Calculated properties

## AgAlSiS$_4$ [I$\bar{4}$, #82]
r²SCAN results
conduction-band effective mass: 0.59 mₑ

## TiGeN$_2$O [Cc, #9]
HSE06 results
conduction-band effective mass: 1.97 mₑ

## Ba$_2$LuPO$_6$ [Fm$\bar{3}$m, #225]
r²SCAN results
conduction-band effective mass: 0.42 mₑ

## CdZn$_3$S$_2$Se$_2$ [Pm, #6]
PBEsol results
conduction-band effective mass: 0.12 mₑ